Task: estimate the vdW-DF result for Bi₂La₃Sr (Immm) (remark: doubtful: it includes the strain energy of another functional's geometry).
Answer: formation energy -0.65 eV/atom